Computed values

At the MACE-MPA-0 (machine-learned potential) level, MgTi3Fe8 (R3m, #160) shows a wavenumber of the lowest-lying optical phonon at the Brillouin zone centre (negative if imaginary) of 116.0 cm^-1. At the HSE06 level, Pb3Sn2ZnTe6 (C2/m) shows a calculated minimum direct band gap of 0.791 eV.